{"formula": "diffusion of the pair of substitutional Sb and a vacancy on Si sites along the (103)[010] symmetric tilt grain boundary in C11b MoSi2", "xc": "RPBE", "remark": "not checked against measurements", "segregation energy from the same defect in bulk MoSi2 (negative if bound) [eV]": -1.22}
{"formula": "amorphous In-Zn oxide (In:Zn = 1:2)", "case": "O atom (bonded to 1 In and 3 Zn; 3.18 Å from the defect) (the higher in coupling of 2 such) at an O vacancy holding one H (charge -1; as H on metal; the missing O was bonded to 3 In and 2 Zn; nearest metals In at 1.8 Å, Zn at 2.1 Å, In at 2.3 Å, In at 2.8 Å and Zn at 2.9 Å)", "xc": "LAK on r2SCAN geometries", "remark": "such values missed their lab check; a learned potential made the glass; it may ionize in a larger cell; metals trap two of the electrons, and in HSE06 such forms are almost never as stable as charge +1", "quadrupole coupling C_Q of ¹⁷O [MHz]": 2.03}
{"formula": "cubic SrTiO3 (Pm-3m) with W on 3.7% of the Ti sites (6.2×10²⁰ cm⁻³)", "case": "periodic array of neutral dopants, at the undoped r2SCAN lattice, no spin-orbit coupling", "xc": "TASK on r2SCAN geometries", "remark": "not checked against measurements", "Fermi level above the conduction band edge (undoped host with as many electrons in jellium) [eV]": 0.153}
{"formula": "dissociation of adsorbed HCHO into adsorbed HCO and H on (CH3)3CN-precovered Mo(110) (2.9 (CH3)3CN per nm²)", "case": "lateral cell area: 1.75 nm²", "xc": "rev-vdW-DF2", "C-H distance in the transition state (breaking bond) [Å]": 1.60, "magnitude of the transition state's imaginary frequency (rigid slab) [cm-1]": 978, "net Bader charge on the adsorbate in the transition state [e]": -1.20, "zero-point correction to the forward barrier [eV]": -0.13}
{"formula": "thermal atomic layer deposition of CoSi2 from Co(CH2CHCH2)(CO)3 followed by SiH4 on the mixed Co/Si-terminated CoSi2(110) surface", "case": "doses: 10 Pa for 2 s then 100 Pa for 10 s, with 5 s purges", "xc": "a mean-field microkinetic model on r2SCAN+rVV10//rev-vdW-DF2 (worse than guessing on published processes)", "remark": "this model missed its lab check; the model has no sink for the precursor's carbon, so any that stays limits growth; no growth of CoSi2, with solid C favoured; that may be false, as this functional puts deposition too far uphill", "net Co growth per cycle (200 °C) [atoms/nm²]": 0.00, "net Si growth per cycle (200 °C) [atoms/nm²]": 0.00, "net Co growth per cycle (300 °C) [atoms/nm²]": 0.00, "net Si growth per cycle (300 °C) [atoms/nm²]": 0.00}
{"formula": "nitrogen on the oxygen site near the interface of SiO2 on polar-face GaN", "case": "depth 5.8 Å in a-SiO2 from interface 1 with the Ga face (0001) of GaN, site with 2 Si neighbours", "xc": "r2SCAN", "remark": "one site in one model; one charge is only metastable; the same calculation in HSE06 missed its lab check", "transition level above valence band of GaN (+1/0) [eV]": -0.09}
{"formula": "Cl-terminated Si0.5Ge0.5(100)-(2×1) (one Cl per dimer atom)", "case": "C atom (bonded to 3 H and N; C-N 1.45 Å; one of 6 alike) of intact adsorbed Hf(NMe2)4, surface coverage 0.82 nm⁻²", "xc": "r2SCAN ΔSCF on r2SCAN+rVV10 geometries", "remark": "not checked against measurements; one random arrangement of the alloy; at best metastable, as a reacted form is lower", "core-level C 1s binding-energy shift (relative to C bonded to 3 H and N in gaseous Hf(NMe2)4, a mean over 8 such atoms) [eV]": 0.11, "initial-state part of the C 1s shift (relative to C bonded to 3 H and N in gaseous Hf(NMe2)4, a mean over 8 such atoms) [eV]": 1.19, "final-state (screening) part of the C 1s shift (relative to C bonded to 3 H and N in gaseous Hf(NMe2)4, a mean over 8 such atoms) [eV]": -1.08}
{"formula": "the reaction Ru(dmbd)(CO)3* → Ru(CO)3* + dmbd* on Al/Ru-terminated RuAl(110)", "case": "dmbd: 2,3-dimethylbutadiene", "xc": "harmonic transition-state theory on optB88-vdW//rev-vdW-DF2", "remark": "the same calculation in rev-vdW-DF2 missed its lab check on barriers; only an estimate, as no saddle converged", "log10 of the forward rate constant in s⁻¹ (200 °C)": 1.5, "log10 of the forward rate constant in s⁻¹ (300 °C)": 3.7, "log10 of the forward rate constant in s⁻¹ (400 °C)": 5.3, "log10 of the backward rate constant in s⁻¹ (300 °C, per site at unit coverages)": -6.7, "log10 of the reaction probability per collision from the gas (300 °C)": 0.0}
{"formula": "hydroxyl-terminated β-Ga2O3(010), 5.8 terminal OH and 5.8 bridging OH per nm²", "case": "reaction O-H* + O-Ga(NMe2)2* → (O)2Ga(NMe2)* + HNMe2 (later ligand exchange; following O-H* + Ga(NMe2)3 → O-Ga(NMe2)2* + HNMe2; the grafted Ga is bonded to one O and one OH of the surface), lateral cell area of 1.37 nm²", "xc": "transition-state theory on r2SCAN+rVV10", "remark": "this method missed its lab check on barriers; other bonds change too; the products lie above the transition state", "log10 of the rate constant of crossing the barrier in s⁻¹ (from an intermediate, 100 °C)": 7.1, "log10 of the rate constant of crossing the barrier in s⁻¹ (from an intermediate, 200 °C)": 8.3, "log10 of the rate constant of crossing the barrier in s⁻¹ (from an intermediate, 300 °C)": 9.1, "log10 of the rate constant of crossing the barrier in s⁻¹ (from an intermediate, 400 °C)": 9.7}
{"formula": "S impurity at the coincidence interface of (111)-oriented Cu and (110)-oriented W", "case": "replacing copper 3.1 Å away from the interface, one solute atom every 1.11 nm², tungsten strained -0.3% and -2.3% to fit a 10:8 ratio of surface cells at 5.3° rotation", "xc": "r2SCAN", "remark": "not checked against measurements; an idealized interface, with no sites tried inside the W", "segregation energy from a substitutional site in bulk Cu (negative if bound) [eV]": -0.16}
{"formula": "Ti-N cleavage by aqueous HF2⁻ etchant on surface-oxidized Ti nitride (surface cluster model TiF3-NH2)", "case": "pathway with the entering group first bound to the metal, at 1 M etchant with 3 more explicit waters", "xc": "LC-ωPBE-D3(BJ)/SMD//B3LYP-D4", "remark": "this method missed its lab check; the change with temperature is unreliable; another path, with a much lower barrier, may be taken instead; the metal has fewer neighbors than in many solids, so may react far more easily than its film; the metal may hold too few waters; ωB97M-V's barriers on metals are below measured ones", "log10 of the Eyring rate per bond in s⁻¹ (80 °C, 1 mol/L of etchant)": 5.4}
{"formula": "tetragonal tungsten disilicide (WSi2)", "sg": "I4/mmm", "case": "C11b-type, [111] tensile loading, transverse and shear stresses relaxed", "xc": "r2SCAN", "stiffness of the softest long-wavelength acoustic wave (at 10% tensile strain) [GPa]": 108.4}
{"formula": "amorphous In-Ga oxide (In:Ga = 2:1)", "case": "Ga atom (neighbours O at 1.83, 1.83, 1.87 and 1.94 Å; nearest metal In at 3.20 Å), defect-free, quenched sample 7", "xc": "r2SCAN", "remark": "not checked against measurements; a learned potential made the glass", "initial-state Ga 1s binding-energy shift (relative to its element's mean in the defect-free film) [eV]": 0.04}
{"formula": "the gas-phase dissociative electron attachment e⁻ + GaCl(NEt2) → GaCl⁻ + NEt2", "xc": "CCSD(T)//ωB97X-D3(BJ)", "remark": "not checked against measurements", "thermochemical threshold energy at 0 K [eV]": 0.72}
{"formula": "amorphous oxide of In and Ga in the atomic ratio 1:1", "case": "In atom (with a share of the trapped electrons; neighbours O at 2.08, 2.11 and 2.27 Å; nearest metal Ga at 2.65 Å; 1.47 Å from the defect) at an O vacancy with one H 3.3 Å away (charge -1; as H on metal; the missing O was bonded to 1 In and 2 Ga; the metals nearest to the vacant site are In at 1.5 Å, Ga at 1.7 Å, Ga at 2.7 Å, Ga at 3.5 Å and In at 3.7 Å)", "xc": "r2SCAN", "remark": "such values missed their lab check, which had only other elements; a learned potential made the glass; metals trap two of the electrons, and in HSE06 such forms are almost never as stable as charge +1", "quadrupole coupling C_Q of ¹¹⁵In [MHz]": -421, "field-gradient asymmetry η": 0.85}
{"formula": "ordered Hf0.5Zr0.5O2", "sg": "Pc", "case": "silicon–tungsten complex (Si(Hf)–W(Hf)), polar orthorhombic phase, Hf and Zr in alternate (001) planes, charge -1, spin 3/2, about C1 symmetry, nucleus: O with 1 Zr at 2.09 Å, 1 W at 2.13 Å and 1 Hf at 2.14 Å, 2.13 Å from the atom with the most spin", "xc": "DD-PBE0 on HSE06 geometries", "remark": "the sign means little, as η is near 1", "quadrupole coupling eQVzz/h of ¹⁷O [MHz]": -2.03}
{"formula": "c-boron nitride", "case": "beryllium–carbon complex (Be(B)–C(B)), most stable configuration of each charge state", "xc": "DD-r2SCAN", "remark": "not checked against measurements", "relaxation volume (charge 0) [Å³]": 1.0, "slope of the formation energy with tensile biaxial strain in the (001) plane (charge 0, minimum over orientations) [meV/%]": -54, "slope of the formation energy with tensile biaxial strain in the (001) plane (charge 0, maximum over orientations) [meV/%]": -35, "slope of the formation energy with tensile strain under uniaxial stress along [110] (charge 0, minimum over orientations) [meV/%]": -32, "slope of the formation energy with tensile strain under uniaxial stress along [110] (charge 0, maximum over orientations) [meV/%]": -17}
{"formula": "aqueous ligand substitution [MoO(OH)3(H2O)] + C2H2O4 → [MoO(C2O4)(OH)(H2O)2] + H2O", "case": "ligand, in any protonation state: oxalate", "xc": "PBE0-D3(BJ)/SMD//B3LYP-D4 with 12 explicit outer waters", "remark": "not checked against measurements, and ωB97M-V/SMD's mean absolute error on binding constants is 2.5 log units", "log10 of the equilibrium constant at 25 °C": 7.1}
{"formula": "near-interface V_Si at SiO2/relaxed Si0.25Ge0.75(001)", "case": "2.4 Å deep on the Si0.25Ge0.75 side of interface 1, 2 Ge + 2 Si nearest neighbours, EF = E_VBM(Si0.25Ge0.75), referenced to elemental Si", "xc": "r2SCAN", "remark": "one site in one model; includes a wider rearrangement of the stack; not converged with the cell's size; not checked against measurements", "formation energy (charge -2) [eV]": 3.37}
{"formula": "gaseous AlMe2(acac)", "case": "name: (acetylacetonato)dimethylaluminium", "xc": "G0W0@ωB97X-D3(BJ)//ωB97X-D3(BJ)", "remark": "not checked against measurements", "binding energy of occupied level 20 (counted from the highest, with levels of like energy grouped) [eV]": 21.2, "binding energy of occupied level 21 (counted from the highest, with levels of like energy grouped) [eV]": 23.2, "binding energy of occupied level 22 (counted from the highest, with levels of like energy grouped) [eV]": 24.5, "binding energy of occupied level 23 (counted from the highest, with levels of like energy grouped) [eV]": 25.3, "binding energy of occupied level 24 (counted from the highest, with levels of like energy grouped) [eV]": 32.3}
{"formula": "gas-phase conversion of Rh(CH2CHCH2)3 to Rh(CH2CHCH2)2(PH2) via protonolysis by PH3 with release of CH3CHCH2", "xc": "PBE0-D3(BJ)//ωB97X-D3(BJ)", "remark": "the same calculation in ωB97M-V missed its lab check on transition metals' reaction enthalpies", "reaction enthalpy at 298 K [kJ/mol]": -21.1}
{"formula": "[Co(C2H3N3)2(H2O)4]³⁺ in aqueous solution", "case": "octahedral, singlet, ligand bound by 2 ring N, protonated at ring N ×2; ligand, in any protonation state: 1,2,4-triazole", "xc": "ωB97M-V/SMD//B3LYP-D4 with 12 explicit outer waters", "total intrinsic atomic orbital charge on the outer waters [e]": 0.76}
{"formula": "cubic indium phosphide (InP)", "sg": "F-43m", "case": "Mn substituting for In at the P core of a 90° Shockley partial, Burgers vector 1/6⟨112⟩, line along ⟨110⟩, glide plane (111), core structure: glide set, with the double-period reconstruction, one defect per 16.7 Å of line", "xc": "HSE06 on r2SCAN geometries", "remark": "the same calculation in r2SCAN missed its lab check in Si; includes the potential of a charged line, which depends on the cell", "binding energy to the dislocation (positive if they attract, charge -1) [eV]": 0.59}
{"formula": "reaction SiH3CH3* → CH3* + SiH3* on Ni/Si-terminated NiSi(111) precovered with 1.9 Me-amd per nm²", "case": "1.54 nm² cell, Me-amd: N,N'-dimethylacetamidinate", "xc": "optB88-vdW//rev-vdW-DF2", "remark": "not checked against measurements; the layer rearranges into a higher form than its reference, and a lower one may exist; the search may have missed a lower arrangement of the layer", "reaction energy (each species adsorbed separately) [eV]": -0.61}
{"formula": "MgO", "sg": "Fm-3m", "case": "F on O's site next to interstitial H, charge +1, spin 1/2, about C3v symmetry, nucleus: F with 1 H at 1.98 Å and 3 Mg at 2.05 Å, part of the defect, 1.98 Å from the atom with the most spin", "xc": "r2SCAN on HSE06 geometries", "remark": "this charge is never the stable one; in a test radical the isotropic part was over 25% off the all-electron value", "isotropic ¹⁹F hyperfine coupling a [MHz]": 552, "axial ¹⁹F hyperfine coupling b (A∥ = a + 2b) [MHz]": 92.1}
{"formula": "Ru(PhEt)(chd) adsorbed on Ru(10-15) precovered with 11.8 H per nm²", "case": "1.69 nm² cell, PhEt: ethylbenzene, chd: 1,3-cyclohexadiene", "xc": "rev-vdW-DF2", "remark": "this method missed its lab check on clean surfaces; an adsorbate's ring lies on the surface, and has nearly left its metal; a bond is so stretched that an adsorbate may be little more than its pieces; an adsorbed state may be short-lived", "change in adsorption energy from the clean surface (positive if weaker) [eV]": 1.71}
{"formula": "amorphous SiO2 surface with an OH density of 4.1 nm⁻²", "case": "reaction O-H* + O-Ta(NMe2)4* → (O)2Ta(NMe2)3* + HNMe2 (later ligand exchange; following O-H* + Ta(NMe2)5 → O-Ta(NMe2)4* + HNMe2; the grafted Ta is bonded to one O of the surface), lateral cell area of 1.45 nm²", "xc": "r2SCAN+rVV10", "remark": "one patch of a glass that a learned potential made; the saddle may be that of another motion", "zero-point correction to the activation barrier [eV]": 0.04}
{"formula": "amorphous HfO2 between Pt(111) electrodes", "case": "Hf atom (bonded to 6 O at 2.04 to 2.50 Å and 1 N at 2.22 Å; bonded to the added N; 3.0 Å into the amorphous HfO2 from the electrode's outer plane) at interstitial N (0.9 Å outside the electrode's outer plane) in a stack", "xc": "r2SCAN ΔSCF", "remark": "atoms' shifts narrowly missed their lab check; one small model of the interface; the stack has a lower, rebuilt form; the shift's zero is unsure by a few tenths of an eV; the frozen core made Hf's shifts 21% too large in test molecules", "core-level Hf 4f binding-energy shift (relative to the mean line 3 to 5.5 Å from the metal in the amorphous HfO2 without the defect) [eV]": -0.32}
{"formula": "protonolysis reaction HfCl4 + CH3CH(CH3)OH → Hf(CH3CH(CH3)O)Cl3 + HCl in the gas phase", "xc": "transition-state theory with Eckart tunneling on CCSD(T)//ωB97X-D3(BJ)", "remark": "the same calculation in ωB97M-V missed its lab check on rates; its basis overbinds saddles with such heavy atoms, so the barrier is probably too low", "log10 of the rate constant in cm³ molecule⁻¹ s⁻¹ (100 °C, high-pressure limit)": -13.4, "log10 of the rate constant in cm³ molecule⁻¹ s⁻¹ (200 °C, high-pressure limit)": -13.7, "log10 of the rate constant in cm³ molecule⁻¹ s⁻¹ (300 °C, high-pressure limit)": -13.8, "log10 of the rate constant in cm³ molecule⁻¹ s⁻¹ (400 °C, high-pressure limit)": -13.9}
{"formula": "gas-phase abstraction pathway from AlH(CH3)2 + F to Al(CH3)2 + HF", "xc": "PW6B95-D3(BJ)//ωB97X-D3(BJ)", "reaction enthalpy at 298 K [kJ/mol]": -208.3}
{"formula": "Pca2₁ HfO2 with Si on 3.12% and Ce on 3.12% of the cation sites", "case": "zero stress, single Hf30SiCeO64 SQS cell, homogeneous polarization switching with polar and spacer layers interchanged", "xc": "r2SCAN+rVV10", "remark": "another path to the same state is lower", "volume per cation site (at the transition state) [Å³]": 35.09, "theoretical band gap (at the transition state) [eV]": 2.61}
{"formula": "hydroxylated bixbyite In2O3(111), with 3.4 bridging OH per nm²", "case": "C atom (in C5H7O2; bonded to 3 H and C; one of 2 alike) of reacted acetylacetone (enol) (split into C5H7O2 (on In) and H (on O)), coverage 0.56 per nm²", "xc": "r2SCAN on r2SCAN+rVV10 geometries", "remark": "other products may be lower", "Bader charge of C (ground state) [e]": 0.03, "Bader charge of C (with the core hole, counting its charge) [e]": -1.10, "adsorbate's gain of Bader electrons with the core hole (which overstates the charge transfer)": 0.13, "range of the initial-state C 1s shifts over the like atoms (highest less lowest) [eV]": 0.31}